| Crystal | Symmetry | System | Functional | Electron affinity [eV] |
|---|---|---|---|---|
| Tl2MnCl2Br4 | I4/mmm | (101) surface, 17.1 Å thick film | r²SCAN+rVV10 | 6.07 |